First-principles data

Compound; System; Theory; Remark; Initial-state chemical shift of the O 1s binding energy from its mean in the defect-free film [eV]; O 1s binding energy shift without final-state effects, relative to the same atom in the absence of the defect [eV]
am-InGaZnO4; "O atom (bonded to 2 In, 1 Ga and 1 Zn; 3.29 Å from the defect) at an O vacancy (charge 0; the missing O was bonded to 1 In and 3 Zn; nearest metals Zn at 1.7 Å, Zn at 1.9 Å, In at 2.0 Å, Zn at 2.5 Å and Ga at 3.5 Å)"; r²SCAN; "not checked against measurements; a learned potential made the glass; it may ionize in a larger cell; with the core hole its sign may differ"; -0.10; -0.50